Simulation summary

1. HfO2 [P4_2/nmc, No. 137], N_O: DFT (r2SCAN) nearest-neighbour N–O distance, charge state +5 1.26 angstrom, displacement of N from the lattice site in charge state +5 1.30 angstrom, nearest-neighbour N–O distance, charge state +4 1.35 angstrom, displacement of N from the lattice site in charge state +4 0.32 angstrom, nearest-neighbour N–O distance, charge state +3 1.42 angstrom, displacement of N from the lattice site in charge state +3 1.49 angstrom